Calculated properties

| compound | symmetry | case | theory | result |
|---|---|---|---|---|
| In2GaAl2P5 | R3m | - | DFT (PBEsol) | bulk modulus 77 GPa |
| PbHgTe₂ | P3m1 | - | GLLB-SC | calculated smallest direct gap 0.928 eV |
| K2TaNbO6 | P4/mmm | at 5 GPa | DFT (PBE) | lattice constant a 3.992 Å; lattice constant c 7.985 Å; density 5.845 g/cm³; mean distance to the nearest neighbour 2.159 Å; shortest distance from K to its first shell of neighbours 2.816 Å; longest distance from K to its first shell of neighbours 2.831 Å |
| CoNiB₂ | Pmn2₁ | - | PW91 | density of states within about 0.2 eV of the Fermi level 0.464 states/eV per atom |